First-principles data

Calculations on Sr2CaS3 [P-3m1] with HSE yield a formation energy from the elements of -2.29 eV/atom.